Task: estimate the harmonic transition-state theory on r2SCAN+rVV10//rev-vdW-DF2 result for the bond-breaking step that turns adsorbed CH3C(O)CHC(CH2)O into adsorbed CH3CCHC(CH2)O plus oxygen adatom on Co/Si-terminated CoSi(100) (remark: the same calculation in rev-vdW-DF2 missed its lab check on barriers; the slab's lower magnetic state isn't used).
Answer: base-10 logarithm of the forward reaction rate constant in s⁻¹ at 200 °C -1.6, base-10 logarithm of the forward reaction rate constant in s⁻¹ at 300 °C 0.9, base-10 logarithm of the forward reaction rate constant in s⁻¹ at 400 °C 2.7 and log10 of the backward rate constant in site⁻¹ s⁻¹ at 300 °C and unit coverages 1.6

Q: What does PBEsol ΔSCF on r2SCAN+rVV10 geometries give for a surface Ga atom (bonded to 3 O, and to N of the adsorbate; 1.0 Å below the adsorbate-free surface's top heavy atom) beside reacted Ta(NMe2)5 (split into C8H24N4Ta (on Ga and O) and C2H6N (on Ga)) on InGaZnO4 (amorphous, bare surface) (at a coverage of 0.86/nm²) (remark: its lab check passed, but had no case like this; one small patch, and a learned potential made the glass; other products may be lower)?
A: The Ga 2p3/2 binding energy shift relative to the substrate peak is 0.37 eV.

Task: estimate the optB88-vdW//r2SCAN+rVV10 result for HfCl4 adsorbed on a full inhibitor layer of thiophene (bound by thiophene → C4H4S*; 2.7 per nm²) on clean (110) surface of tungsten (surface cell area 1.48 nm²) (remark: not checked against measurements).
Answer: energy of molecular adsorption, with negative values meaning bound -0.85 eV

Q: What does r2SCAN+rVV10 give for the band of the Ge-N stretch of NH2 bonded to Ge (mixed with the wag of NH2 bonded to Ge; the lower in wavenumber of 2 such; one mode per cell) at the reacting site after the step NH3(g) → NH2* + H* (at the two atoms of one dimer (bare Ge and bare Ge)) on otherwise hydrogen-saturated 2×1 silicon (001) surface (2.4 nm² surface cell) (remark: the product may have lower forms)?
A: The harmonic normal-mode frequency is 526 cm^-1 and the harmonic wavenumber after deuteration (H → D) is 429 cm^-1.

Task: estimate the PBEsol result for the band of the O-H stretch of OH bonded to Si (one mode per cell) at the reacting site after the step O-SiH2I* + H2O → O-SiH2(OH)* + HI (earlier: SiH2I2 binds at O-H and loses I as HI) on (101)-oriented alpha-cristobalite SiO2 with 4.9 Q3 Si-OH surface sites per nm² (1.6 nm² surface cell) (remark: the product may have lower forms).
Answer: mean length of the bonds involved in the stretch 0.976 Å

Q: What does LAK on r2SCAN geometries give for an O atom (bonded to 2 In and 2 Zn; 3.82 Å from the defect) at interstitial H (charge +1; as a hydroxyl; nearest metals Zn at 2.3 Å, Zn at 2.4 Å, In at 2.7 Å, In at 2.8 Å and Ga at 2.9 Å) in amorphous 4:2:3 indium-gallium-zinc oxide (remark: such values missed their lab check; a learned potential made the glass; the structure isn't a minimum in HSE06; includes a lasting rearrangement of the glass)?
A: The NQCC C_Q for ¹⁷O is 1.37 MHz.

Task: estimate the r2SCAN result for H_i defect in amorphous In-Zn oxide, cation ratio In:Zn = 1:2 (-1 charge state, H–Zn bond lengths 1.61 Å and 1.79 Å, shortest H···O distance 2.53 Å) (remark: a learned potential made the glass; this method's wavenumbers just missed their lab check).
Answer: highest harmonic wavenumber of H 1689 cm^-1 and net Bader charge of H -0.45 e

Task: estimate the HSE06 ΔSCF result for an Al atom (bonded to 3 O at 1.81 to 1.85 Å and 1 As at 2.43 Å; 1.1 Å into the amorphous Al2O3 from the interface) in a stack of Al2O3 on As-terminated In0.5Ga0.5As(001) (remark: atoms' shifts narrowly missed their lab check; one small model of the interface; the alloy is an ordered stand-in; the frozen core made Al's shifts 12% off in test molecules).
Answer: core-level shift (CLS) of Al 2p from its mean binding energy at interior sites of the amorphous Al2O3 -1.22 eV

Task: estimate the transition-state theory on HSE06-D3(BJ)//r2SCAN+rVV10 result for the reaction C5H7O2* + H* → Hacac at a full inhibitor layer of acetylacetone (enol) (bound by Hacac + OH* → C5H7O2* + H2O; 2.0 per nm²) on amorphous TiO2 surface bearing 4.1 OH groups per nm² (surface cell area 1.46 nm²) (remark: r2SCAN+rVV10 missed its lab check on layers' densities and losses; a higher saddle may lie on the way; one patch of a glass that a learned potential made; the loss may only thin the layer).
Answer: lg(r_net / s⁻¹) per site, competing pathways excluded, T = 150 °C -2.9, lg(r_net / s⁻¹) per site, competing pathways excluded, T = 250 °C 1.2, lg(r_net / s⁻¹) per site, competing pathways excluded, T = 350 °C 4.0 and lg(r_net / s⁻¹) per site, competing pathways excluded, T = 450 °C 5.9

Task: estimate the r2SCAN+rVV10 result for Si(nPr)(OMe)3 adsorbed on bare Mo(110) (adsorbed as the whole molecule, 0.65 per square nanometre) (remark: this method missed its lab check; at best metastable, as a reacted form is lower in r2SCAN+rVV10).
Answer: adsorption energy, negative when adsorption is favourable -1.94 eV

Task: estimate the HSE06 result for a Sr–H defect pair (Sr_Hf–H_i) in monoclinic hafnium oxide (spin-polarized, total moment 0 μB at charge state +1 and 1 μB at charge state 0) (remark: one charge is never the lowest (negative U)).
Answer: (+/0) thermodynamic transition level above the valence band edge 0.99 eV and (+/0) thermodynamic transition level below the conduction band edge 4.73 eV

Task: estimate the r2SCAN+rVV10 result for the band of the antisymmetric C-H stretch of CH3 bonded to O (2 modes per cell) at the reacting site before the step OMe* + H* → MeOH (earlier: MeOH dissociates at a bond to H) on pristine Ru(0001) slab (1.0 nm² surface cell) (remark: not checked against measurements).
Answer: per-cell infrared absorption intensity for light polarized normal to the surface 0.3 km/mol

Task: estimate the LDA result for rutile TiO2 with 2 Ti replaced by Ga and 1 oxygen vacancy in a supercell of 8 formula units (most stable configuration found, cell and ions fully relaxed, Cm symmetry, ideal rutile axes (a ≤ b)) (remark: not checked against measurements).
Answer: cell length a 4.550 Å, b-axis length 4.550 Å, cell length c 2.946 Å, V/Z 30.48 Å3 and largest cell-angle deviation Δθ_max from 90° 1.8 degrees

Task: estimate the transition-state theory on rev-vdW-DF2//r2SCAN+rVV10 result for the reaction Ru(tmm)(CO)3 → Ru(tmm)(CO)2* + CO* (Ru(tmm)(CO)3 = tricarbonyl(trimethylenemethane)ruthenium) at a full inhibitor layer of 1-octanethiol (bound by OctSH → C8H17S* + ½ H2; 6.1 per nm²), less one molecule per cell, on bare Cu(111) (1.48 nm² cell, gas at 10 Pa) (remark: not checked against measurements; a higher saddle may lie on the way; an unconfirmed saddle; the inhibitors move aside, over an unknown barrier; with estimated vibrations).
Answer: common logarithm of the forward reaction rate coefficient (per second, from the adsorbed state) at 250 °C -19.2

Q: What does HSE06 on r2SCAN geometries give for a Zn atom (bonded to 4 O; 4.00 Å from the defect) at an O vacancy (charge 0; the missing O was bonded to 1 In and 3 Zn; nearest metals Zn at 1.4 Å, Zn at 1.8 Å, In at 2.0 Å, Zn at 2.5 Å and Zn at 3.1 Å) in amorphous In-Zn-O with In:Zn = 1:3 (remark: such values missed their lab check; a learned potential made the glass; the structure isn't a minimum in HSE06)?
A: The ⁶⁷Zn NQCC (C_Q) is -13.0 MHz.

Task: estimate the scalar-relativistic r2SCAN result for an isolated Pd⁰–Lu⁰ atom pair (state: lowest found, ratio: interaction energy / unscreened nuclear repulsion energy) (remark: not checked against measurements).
Answer: screening function χ at an internuclear separation of 0.8 Å 0.0106, screening function χ at an internuclear separation of 0.9 Å 0.00698, screening function χ at an internuclear separation of 1 Å 0.00463, screening function χ at an internuclear separation of 1.1 Å 0.00309, screening function χ at an internuclear separation of 1.2 Å 0.00206 and screening function χ at an internuclear separation of 1.3 Å 0.00136

Q: What does r2SCAN give for a Si dangling bond with mixed back-bonding (two O, one Si) near SiO2-covered Si(001), model 2 (0.9 Å into the amorphous SiO2 from interface 1, total charge 0, reaction: Si-H → H in one of that atom's back bonds) (remark: one path at one site in one model; the bonds that change differ from those named; only H's modes are counted; the same calculation in HSE06 missed its lab check)?
A: The zero-point vibrational energy (ZPVE) correction to the forward barrier height, with H is -0.054 eV, the ZPE(TS) − ZPE(initial state), D isotope is -0.038 eV, the ΔZPE of the reverse barrier with hydrogen is -0.022 eV, the zero-point correction to the reverse barrier with deuterium is -0.016 eV, the zero-point energy correction to the reaction energy, with hydrogen is -0.032 eV and the ZPE correction to the reaction energy (D) is -0.022 eV.